orthorhombic molybdenum digermanide by r2SCAN -> plasmonic FOM (−Re ε/Im ε) at 1064 nm 0.00, optical reflectivity at a wavelength of 1064 nm 43 %, 1064 nm reflectivity contrast between light polarizations 7 points